Calculated properties

Compound; Case; Functional; Remark; Result
bare bixbyite In2O3(111); Si atom (bonded to 2 N and 2 C) of intact adsorbed SiMe2(NMe2)2, coverage 0.56 per nm²; HSE06 ΔSCF on r²SCAN+rVV10 geometries; its lab check passed, but had no case like this; core-level Si 2p3/2 binding energy (from the vacuum level of the adsorbate-free surface, calibrated to one measured line) 107.12 eV
wet-etch step in which aqueous OH⁻ breaks the Si-O bond of the SiO2 cluster model SiF3-OSiH3; 2 added explicit waters, c(etchant) = 1 mol/L, along the associative path; ωB97M-V/SMD//B3LYP-D4; "this method missed its lab check; no saddle was found, so a constrained structure stands in for it"; electronic energy of the first transition state relative to the separated reactants (Si-O forms and H transfer) -22.0 kJ/mol
1L SnSiSeTe (SnS-type, top Si/Te, bottom Sn/Se); relaxed from a polar start; r²SCAN+rVV10; "not checked against measurements; another form is lower than the polar one"; "lattice constant along the armchair axis 4.471 Å; lattice constant along the zigzag axis 4.108 Å; thickness between its outer atomic planes 2.86 Å; polar displacement of the metals along the armchair axis 0.386 Å; electrostatic potential step (vacuum above minus below) -0.592 V"
freestanding (101)-oriented rutile GeO2 (P42/mnm) film 6 cation layers thick; (2×1) surface cell of 46 Å², 6 H2O adsorbed per side; r²SCAN on r²SCAN+rVV10 geometries; "not checked against measurements; some molecules are loosely bound and turn easily; sensitive to the arrangement of H"; magnitude of the difference between its faces' vacuum levels 0.00 eV
hydroxylated α-Al2O3(0001) surface with 15.3 bridging OH groups per nm²; "C atom (in a molecule with no bond to the surface; bonded to N and 2 C; C-N 1.37 Å, C-C 1.40 to 1.41 Å) of intact adsorbed benzotriazole, coverage = 0.73/nm2"; r²SCAN ΔSCF on r²SCAN+rVV10 geometries; not checked against measurements; "core-level C 1s binding-energy shift (relative to C bonded to N and 2 C in gaseous benzotriazole, 1.38, 1.40 and 1.41 Å from its heavy neighbours) -1.12 eV; initial-state part of the C 1s shift (relative to C bonded to N and 2 C in gaseous benzotriazole, 1.38, 1.40 and 1.41 Å from its heavy neighbours) -0.28 eV; final-state (screening) part of the C 1s shift (relative to C bonded to N and 2 C in gaseous benzotriazole, 1.38, 1.40 and 1.41 Å from its heavy neighbours) -0.84 eV"
pristine Al(111); "C atom (bonded to 3 H and Al; one of 2 alike) of intact adsorbed AlMe2(OiPr), coverage = 0.91/nm2"; r²SCAN ΔSCF on r²SCAN+rVV10 geometries; its lab check passed, but had no case like this; core-level C 1s binding energy (from the Fermi level, calibrated to one measured line) 283.51 eV
gaseous ZnH(OSiMe3); name: hydrido(trimethylsiloxo)zinc; binary-encounter-Bethe (BEB) theory on Hartree-Fock orbitals with an ωB97M-V threshold; this method missed its lab check; peak total electron-impact ionization cross section 16.5 Å²
reaction of aqueous HF with SiH(SiH3)2-H (a cluster model of silicon) that breaks the Si-H bond; no further explicit waters, etchant at 1 mol/L, direct path with no adduct; LC-ωPBE-D3(BJ)/SMD//B3LYP-D4; "this method missed its lab check; the change with temperature is unreliable"; log10 of the Eyring rate per bond in s⁻¹ (80 °C, 1 mol/L of etchant) -13.4